Calculated properties

formula & symmetry & functional & result & observed \\
\hline
antifluorite beryllium carbide & - & r²SCAN+rVV10 & modulus of rigidity 244 GPa; elastic modulus (E) 526 GPa & Young's modulus 317 GPa \\
Y2SnSe & I41/amd & r2SCAN & r2SCAN BTE mean free path Λ50 at 50% thermal conductivity accumulation at room temperature 38.1 nm; four-phonon scattering rate of heat-carrying phonons normalized to their total rate at room temperature (Boltzmann equation, r2SCAN functional) 15.0 % & - \\
delafossite YCuO2 & R-3m & HSE06 & κ-weighted median phonon MFP (HSE06, BTE, 300 K) 188.6 nm; HSE06-BTE ratio of four-phonon to total scattering for heat-conducting modes at room temperature 8.6 % & - \\
InGeSe & R-3m & vdW-DF-cx & volume 27.2 Å3/atom & - \\